Simulation summary

HfO2 (Pca21), N on O's site next to Zr on Hf's site, charge 0, spin 1/2, on the O site with 3 Hf at a mean 2.10 Å, about C1 symmetry, nucleus: Hf with 1 N at 2.10 Å and 6 O at 2.11 to 2.24 Å, 2.1 Å from the atom with the most spin; r2SCAN on HSE06 geometries (remark: the electron may be partly the host's own); net spin within the atom's Voronoi cell -0.004 electrons
diamond cubic Si (Fd-3m), gold–tin defect pair (Au_Si–Sn_Si), charge 0, spin 1/2, about Cs symmetry, nucleus: Au with 3 Si at 2.36 to 2.40 Å and 1 Sn at 2.67 Å, part of the defect, 2.4 Å from the atom with the most spin; PBEsol on HSE06 geometries; net spin within the atom's Voronoi cell 0.144 electrons
3C-SiC (F-43m), Mg on Si's site, 3C polytype, charge +1, spin 3/2, about Td symmetry, nucleus: C with 4 Si at 1.88 to 1.89 Å, 5.97 Å from the atom with the most spin, mean of 12 alike; r2SCAN on HSE06 geometries; net spin within the atom's Voronoi cell 0.013 electrons
alpha-Al2O3 (R-3c), La on Al's site next to Y on Al's site, charge -1, spin 1/2, about C1 symmetry, nucleus: Y with 7 O at 2.08 to 3.04 Å, part of the defect and with the most spin; r2SCAN on HSE06 geometries; net spin within the atom's Voronoi cell 0.297 electrons